Calculated properties

Formula & Space group & Case & Functional & Remark & Result \\
\hline
cubic In$_2$O$_3$ & - & complex of a Zn atom occupying an In lattice site and a Zn atom occupying an In lattice site (Zn$_\text{In}$–Zn$_\text{In}$), charge -1, spin 1/2, on the In site with 6 O at a mean 2.18 Å and the In site with 6 O at a mean 2.19 Å, about C1 symmetry, nucleus: Zn with 6 O at 2.07 to 2.25 Å, part of the defect, 2.07 Å from the atom with the most spin & DD-PBE0 on HSE06 geometries & this charge is never the stable one & net spin on the atom (in its Voronoi cell) 0.004 electrons \\
ZB InP & - & complex of a N atom occupying a P lattice site and a P antisite on the In site (N$_\text{P}$–P$_\text{In}$), charge +1, spin 1/2, about C3v symmetry, nucleus: In with 1 N at 2.21 Å and 3 P at 2.56 to 2.58 Å, 2.21 Å from the atom with the most spin, mean of 3 alike & r2SCAN on HSE06 geometries & this charge is never the stable one & net spin on the atom (in its Voronoi cell) -0.014 electrons \\
m-HfO$_2$ & - & complex of an In atom occupying a Hf lattice site and an In atom occupying a Hf lattice site (In$_\text{Hf}$–In$_\text{Hf}$), charge -1, spin 1/2, about C1 symmetry, nucleus: Hf with 7 O at 2.04 to 2.27 Å, 4.78 Å from the atom with the most spin & HSE06 & this charge is never the stable one & net spin on the atom (in its Voronoi cell) 0.001 electrons; net d spin on the atom (in its PAW sphere) 0.001 electrons \\
3C-SiC & F-43m & Mg on Si's site, 3C polytype, charge -1, spin 1/2, about C3v symmetry, nucleus: Si with 4 C at 1.86 to 1.89 Å, 1.86 Å from the atom with the most spin, mean of 3 alike & r2SCAN on HSE06 geometries & - & net spin on the atom (in its Voronoi cell) 0.001 electrons \\